Computed values

Within r²SCAN, a (0 3 2)-oriented surface of ZnBeSi2N4 (Pc, No. 7) (remark: may be polar) is found to have a surface energy of 2.49 J/m². Within r2SCAN+rVV10, a (0 0 1)-oriented surface of SiI2Br (Pnma, No. 62) is found to have a surface energy of 0.12 J/m². A (1 0 1)-oriented surface of kesterite Ag2ZnSnTe4 was studied in r2SCAN+rVV10, where its surface energy equals 0.40 J/m². The (102) surface of Zn4TeSe3 (I-42m) was studied in r²SCAN, where its surface energy equals 0.38 J/m². Within r2SCAN+rVV10, a (1 1 1)-oriented surface of H5As3O10 (P-1, No. 2) is found to have a surface energy of 0.46 J/m². A (1 1 0)-oriented surface of cubic BaF2 was studied in r2SCAN+rVV10, where its surface energy equals 0.56 J/m². As measured, BaF2 (Fm-3m) has a surface energy of 0.28 J/m² (single crystal, solid-vapour). A (1 1 0)-oriented surface of sphalerite ZnSe was studied in r2SCAN+rVV10, where its surface energy equals 0.56 J/m². Experiment gives it a surface energy of 0.6 J/m² ((110) face, fracture energy, fracture experiments). A (1 0 0)-oriented surface of K2Ag2SnSe4 (P2/c, No. 13) was studied in r2SCAN+rVV10 (remark: may be polar), where its surface energy equals 0.80 J/m².